| Crystal | Space group | expt. | Functional | Remark | Result |
|---|---|---|---|---|---|
| SrSe(100) (Fm-3m)/GeO2(100) (P42/mnm) interface | - | - | r2SCAN+rVV10 | - | work of separation (WoS) 0.728 J m-2; shortest nearest-neighbour distance across the interface 2.43 Å; interface dipole (ID) -2.48 eV |
| Ti2CuGa | Fm-3m | - | r2SCAN meta-GGA | - | B_0 139 GPa |
| I4/mmm VNi3(101) on Pnma PtSi(011), fit 4 | - | - | r2SCAN+rVV10 | - | work of separation (WoS) 4.14 J m-2; shortest nearest-neighbour distance across the interface 2.23 Å; contact potential difference -0.362 eV |
| Pm-3m SrZrO3(110) on Fd-3m Ge(110), fit 2 | - | - | r2SCAN+rVV10 with HSE06 band edges | - | valence band offset of SrZrO3 with respect to Ge -4.05 eV; conduction band offset of SrZrO3 with respect to Ge 0.124 eV |
| Au(111) (Fm-3m)/Pr2O2S(0001) (P-3m1) interface | - | - | r2SCAN+rVV10 with HSE06 band edges | this method failed a lab check: a barrier's change between two metals on one substrate; 4f levels left out | n-type Schottky barrier height 2.20 eV; p-type Schottky barrier height 1.68 eV |
| Nb(110) (Im-3m)/SrF2(110) (Fm-3m) interface, lattice match 2 | - | - | r2SCAN+rVV10 | - | shortest nearest-neighbour distance across the interface 2.13 Å; interface dipole (ID) 2.56 eV |
| RuO2(101) (P42/mnm)/MgF2(101) (P42/mnm) interface, lattice match 2 | - | - | r2SCAN+rVV10 | this method failed a lab check: work of separation | work of separation (WoS) 2.08 J m-2 |
| junction between CdS and InP, coherently strained to (110)-oriented InP | - | the interface of CdS with InP: conduction band offset 0.56 eV (in size, p-InP on N-CdS, C-V intercept) | HSE06+SOC | this method failed a lab check: barrier for electrons | conduction band offset of InP with respect to CdS 0.208 eV |
| ErAs(100) (Fm-3m)/W(110) (Im-3m) interface, lattice match 3 | - | - | r2SCAN+rVV10 | - | work of separation (WoS) 2.54 J m-2; shortest nearest-neighbour distance across the interface 2.58 Å; contact potential difference -0.897 eV |
| Nb(111) (Im-3m)/PbBr2(001) (Pnma) interface | - | - | r2SCAN+rVV10 with HSE06 band edges | this method failed a lab check: a barrier's change between two metals on one substrate | n-type Schottky barrier height 0.475 eV; p-type Schottky barrier height 3.04 eV |
| Pd(110) (Fm-3m)/Dy2O3(110) (Ia-3) interface | - | - | r2SCAN+rVV10 | this method failed a lab check: work of separation | work of separation (WoS) 1.86 J m-2 |
| Y2CuAl3 | R-3m | - | r2SCAN meta-GGA | - | volume per atom 19.3 A^3/atom |